crystal	space group	case	method	remark	result
intragranular diffusion of F in bulk Rh	-	-	r2SCAN+rVV10	the same calculation in r2SCAN missed its lab check	E_m of the F–vacancy complex on Rh sites 1.94 eV; migration barrier of interstitial F 1.03 eV
niobium metal	No. 229	diffusion of the Ti_Nb-V_Nb complex, path: the lowest for long-range travel	RPBE	a rival form or path lies close; an unconfirmed saddle; the same calculation in PBEsol missed its lab check	lowest principal value of the elastic dipole difference, saddle point minus orientation-averaged ground state (positive = expansive) -4.7 eV; second-largest eigenvalue of the migration dipole tensor P_sad − ⟨P_gs⟩, ground state averaged over its orientations, positive sign for dilation 1.8 eV; largest principal value of the saddle-point elastic dipole tensor relative to the orientationally averaged ground-state dipole tensor (positive for lattice expansion) 2.1 eV